First-principles data

We ran HSE06 on r²SCAN geometries on an O atom (bonded to 1 In and 2 Ga at 1.81 to 2.13 Å) in amorphous In-Ga oxide (In:Ga = 1:5) (defect-free, quenched sample 8) (remark: such values missed their lab check; a learned potential made the glass) and found that its quadrupole coupling C_Q of ¹⁷O is 7.47 MHz. When an O atom (bonded to 2 In, 1 Ga and 1 Zn; 3.37 Å from the defect) at an O vacancy holding one H (charge -1; as H on metal; the missing O was bonded to 2 Ga and 1 Zn; nearest metals Ga at 1.5 Å, Ga at 1.5 Å, Zn at 2.1 Å, Zn at 3.5 Å and Zn at 3.6 Å) in a-InGaZnO (In:Ga:Zn = 1:4:1) is calculated with HSE06 on r²SCAN geometries (remark: such values missed their lab check; a learned potential made the glass; metals trap two of the electrons, and in HSE06 such forms are almost never as stable as charge +1), the quadrupole coupling C_Q of ¹⁷O is 3.22 MHz.